## monoclinic Cl3PZn3 (Pm)
DFT-PBEsol results
enthalpy of formation: -0.82 eV/atom